DFT results

- α-AlF3(01-12) at its fivefold site, reaction Al* + 3 F* + HBr(g) → Al vacancy + AlF2Br(g) + HF(g) at a top Al atom (originally bonded to 5 F), 1.92 nm² cell: rev-vdW-DF2//r2SCAN+rVV10 (remark: r2SCAN+rVV10 missed its lab check on which materials etch) total reaction energy per atom removed 5.00 eV
- fluorinated α-Al2O3(0001), with 15.3 F per nm², reaction Al* + 3 F* + 2 SiCl4(g) → Al vacancy + AlFCl2(g) + 2 SiFCl3(g) at a top Al atom (originally bonded to 3 O and 3 F), 1.37 nm² cell: HSE06-D3(BJ)//r2SCAN+rVV10 (remark: r2SCAN+rVV10 missed its lab check on which materials etch) total reaction energy per atom removed 4.05 eV